Computed values

Compound	Symmetry	Theory	Result
KBiMnBr6	P-31c	r2SCAN+U+rVV10	average spin moment per Mn atom including induced moments 5 μ_B
orthorhombic SrVO3	Cmcm, No. 63	r2SCAN+U	average spin moment per V atom including induced moments 1 μ_B
triclinic LiTl2MnI6	P-1, No. 2	DFT-r2SCAN	average spin moment per Mn atom including induced moments 4 μ_B
triclinic MnC4H4O4·4H2O	P-1, No. 2	r2SCAN+U+rVV10	average spin moment per Mn atom including induced moments 5 μ_B
cubic Rb2NaMoCl6	Fm-3m, No. 225	r2SCAN+U+rVV10	average spin moment per Mo atom including induced moments 3 μ_B
1T-Gd2CBr2	-	r2SCAN+rVV10	average spin moment per Gd atom including induced moments 7 μ_B
rhombohedral CrI3	R-3, No. 148	r2SCAN+U+rVV10	average spin moment per Cr atom including induced moments 3 μ_B
tetragonal FeNiAl2	P4/mmm, No. 123	DFT-r2SCAN	average spin moment per Fe atom including induced moments 1.38 μ_B
orthorhombic GdMnGe2O7	Cmme, No. 67	r2SCAN+U	average spin moment per Gd atom including induced moments 7 μ_B; average spin moment per Mn atom including induced moments 4 μ_B
orthorhombic CsBeCrS3	Cmcm, No. 63	DFT-r2SCAN	average spin moment per Cr atom including induced moments 3 μ_B
Mo3SCl7	P3m1	r2SCAN+U+rVV10	average spin moment per Mo atom including induced moments 3 μ_B
monoclinic Li3RhO4	C2/m, No. 12	DFT-r2SCAN	average spin moment per Rh atom including induced moments 2 μ_B